Calculated properties

Q: What does r²SCAN molecular dynamics give for the recoil ejection of AlCl from the surface of clean Al(111) surface after addition of 7.3 Cl/nm² (kick along the outward normal to the group fragment of 1 Al and 1 Cl as a whole with ligands that it shared with its neighbours, which has 8 Al-Al and 1 Cl-Al bonds to the surface and whose Al lies 5.72 Å below the highest atom, 0.83 nm² cell at 0 K, one trajectory after a recoil of 3.503 eV)?
A: The magnetic moment within the fragment of 1 Al and 1 Cl's atomic spheres (at 16.35 fs) is 0.00 μB, the magnetic moment within the fragment of 1 Al and 1 Cl's atomic spheres (at 33.79 fs) is 0.00 μB, the magnetic moment within the fragment of 1 Al and 1 Cl's atomic spheres (at 52.54 fs) is 0.00 μB, the magnetic moment within the fragment of 1 Al and 1 Cl's atomic spheres (at 76.33 fs) is 0.00 μB, the magnetic moment within the fragment of 1 Al and 1 Cl's atomic spheres (at 100.95 fs) is 0.00 μB and the magnetic moment within the fragment of 1 Al and 1 Cl's atomic spheres (at 132.11 fs) is 0.00 μB.